Computed values

intermetallic Ti4Pd (I4/mmm) by DFT-PBEsol => lowest ω_opt(Γ) (< 0 if imaginary) 126.9 cm-1
HgTe (F-43m), -4.5% biaxial strain in the (001) plane by DFT (r2SCAN) => lowest ω_opt(Γ) (< 0 if imaginary) 102.8 cm-1